crystal & symmetry & system & theory & remark & work function Φ [eV] \\
\hline
orthorhombic Au7Zn2Ga2(010) surface & Imm2, orthorhombic & film thickness 6.2 Å & r²SCAN & doubtful: the k-mesh, or the interpolation on it, may be too coarse & 4.57 \\
trigonal PtAg(10-10) surface & P-3m1, trigonal & film thickness 9.6 Å & r²SCAN+SOC & doubtful: the cells may differ in a second way, such as a distortion that only some of them made, so their differences needn't come from the stated change & 4.93 \\
Mo3Al2C & P4132 & (001) surface, 3.4 Å film & r²SCAN+SOC & - & 4.17 \\
orthorhombic YGe(100) surface & Pnma, orthorhombic & film thickness 3.9 Å & GGA-PBEsol & - & 2.75 \\